Calculated properties

## KAgCl2 (P4/mmm), temperature: 300, carriers: holes, doping: 19
DFT-r2SCAN results
electronic relative permittivity ε_el provided to AMSET: 3.3

## B1 Be2 Cu1 S4 (No. 82), temperature: 600, bands: hse06, carriers: holes, doping: 19
perturbation theory (r²SCAN) results
electronic relative permittivity ε_el provided to AMSET: 6.1

## Se4 Te1 Zn5 (No. 119), temperature: 300, bands: hse06, carriers: holes, doping: 19
perturbation theory (r²SCAN) results
electronic relative permittivity ε_el provided to AMSET: 6.8

## Th3P4-type Th₃As₄, temperature: 600, bands: hse06, carriers: electrons, doping: 19
perturbation theory (r²SCAN) results
electronic relative permittivity ε_el provided to AMSET: 19.9